Formula  Symmetry  Case  Functional  Remark  WF [eV]
Zr2PtSi2  Immm  (100) surface, 7.6 Å film  DFT-r2SCAN  -  4.11
AlZnPdRh(110) surface  P4mm  d_slab = 10.7 Å  BEEF-vdW  -  4.98
CuPd2Hf  -  thin film exposing the (100) face, ~8 Å thick ({110} of the parent tetragonal lattice)  DFT-HSE06  -  4.12
AlAu2Ti  -  thin film exposing the (110) face, roughly 9 Å in thickness, outermost Al sites occupied by In  DFT-r2SCAN  doubtful  4.41
AlFe3V2  -  thin film exposing the (101) face, film thickness ~11 Å, {310}-oriented with respect to the parent cubic axes, Ni in place of the outermost Fe  DFT-r2SCAN  doubtful  4.19
AlGd  -  thin film exposing the (110) face, roughly 8 Å in thickness, outermost Al sites occupied by In  DFT-r2SCAN  -  3.81
IrUSi3(100) surface  I4mm  d_slab = 4.1 Å  MS0  -  4.68
Ag2CaGeSi(100) surface  I4mm  d_slab = 8.5 Å  HSE03  -  3.90